Computed values

EAM (force field) predicts that orthorhombic W6Mo (Fmmm) (+2% biaxial strain in the (010) plane, other dimensions held) has an energy relative to the unstrained cell of 26.53 meV/atom and a mean in-plane stress, positive in tension of 12.71 GPa.
PET-OMat-S (machine-learned potential) predicts that trigonal Fe2Ni3 (P-3m1) (-4.5% biaxial strain in the (0001) plane) has an energy relative to the unstrained cell of 34.32 meV/atom and a mean in-plane stress, positive in tension of -17.98 GPa.
r2SCAN meta-GGA predicts that tetragonal CaTiO3 (I4/mcm) (-1% uniaxial strain along [110]) has an energy relative to the unstrained cell of 1.154 meV/atom and a uniaxial stress, positive in tension of -3.032 GPa.
DFT (PBEsol) predicts that Ti2NbWCo8 (Pmm2) (-1% biaxial strain in the (010) plane) (remark: doubtful) has an energy relative to the unstrained cell of 3.932 meV/atom.
MACE-MPA-0 (machine-learned potential) gives rhombohedral aluminium carbide (+1% uniaxial strain along [0001]) an energy relative to the unstrained cell of 0.977 meV/atom and a uniaxial stress, positive in tension of 2.654 GPa.
CHGNet 0.3.0 (machine-learned potential) predicts that tetragonal Fe2CoPd (P4/mmm) (-1.5% biaxial strain in the (001) plane, other dimensions held) has an energy relative to the unstrained cell of 2.969 meV/atom and a mean in-plane stress, positive in tension of -2.611 GPa.
MACE-MPA-0 (machine-learned potential) gives orthorhombic WMo4 (Fmmm) (-1% biaxial strain in the (001) plane) an energy relative to the unstrained cell of 4.839 meV/atom and a mean in-plane stress, positive in tension of -5.037 GPa.
PET-OMat-S (machine-learned potential) predicts that Hf2Zr2CN3 (R3m) (+1% uniaxial strain along [0001]) has an energy relative to the unstrained cell of 1.174 meV/atom and a uniaxial stress, positive in tension of 3.106 GPa.
DFT (PBE) predicts that ZrTiO4 (I-4m2) (+0.8% biaxial strain in the (001) plane) has an energy relative to the unstrained cell of 1.177 meV/atom and a mean in-plane stress, positive in tension of 1.976 GPa.
PBE+D3(BJ) predicts that TiSn3S4Se4 (P3m1) (+1% uniaxial strain along [0001]) has an energy relative to the unstrained cell of 0.066 meV/atom and a uniaxial stress, positive in tension of 0.311 GPa.
GFN1-xTB (tight binding) predicts that HfTi3O8 (Cm) (+3.6% shear strain between [001] and [010]) has an energy relative to the unstrained cell of 1.869 meV/atom and a shear stress of 1.633 GPa.
SevenNet-0+D3(BJ) (machine-learned potential) gives trigonal MgSiNSb (P3m1) (+2% uniaxial strain along [0001]) (remark: doubtful: it relaxed to a cell whose proportions differ from the given one's by over 8%) an energy relative to the unstrained cell of 2.042 meV/atom and a uniaxial stress, positive in tension of 1.757 GPa.